Calculated properties

interstitial H near the interface of Si3N4 on the polar faces of Al0.25Ga0.75N, 5.8 Å into the Al0.25Ga0.75N from interface 2, the N face, (000-1), of Al0.25Ga0.75N against Si3N4, bonded to 1 N at charge +1, bonded to 3 Al at charge -1 | HSE06 (remark: one site in one model; a metastable level; the H stays a proton, with its electrons on the stack's own atoms; its depth differs with its charge; this method missed its lab check) | defect transition level (0/-1) above EV of Al0.25Ga0.75N 1.86 eV | (0/-1) charge transition level below the CBM of Al0.25Ga0.75N 1.86 eV | (0/-1) charge transition level above the VBM of amorphous Si3N4 1.46 eV | EC − Et (0/-1, a-Si3N4) 2.99 eV
missing O atom near the interface of an Al2O3 film on Al0.25Ga0.75N(0001), 0.8 Å into the amorphous Al2O3 from interface 1, the Ga face, (0001), of Al0.25Ga0.75N against Al2O3, at a site bonded to 2 Al + 1 Ga | TASK (remark: one site in one model; a metastable level in HSE06; the same calculation in HSE06 missed its lab check) | defect transition level (+1/0) above EV of Al0.25Ga0.75N 1.80 eV